First-principles data

Q: What does WC give for HgZn4Se4Te (R3m) (remark: doubtful: it includes the strain energy of another functional's geometry)?
A: The formation enthalpy is -0.5 eV per atom.

Q: What does HSE06 hybrid DFT give for Ag2BaNb2O7 (silver barium niobium oxide) (I4/mmm) (remark: doubtful: it includes the strain energy of another functional's geometry)?
A: The formation enthalpy is -2.2 eV per atom.

Q: What does r2SCAN meta-GGA give for intermetallic Mn8V3CrIr4 (Pm-3m) (remark: doubtful)?
A: The formation enthalpy is -0.4 eV per atom.

Q: What does r2SCAN meta-GGA give for intermetallic Zr10PdPt (C2/m)?
A: The formation enthalpy is -0.3 eV per atom.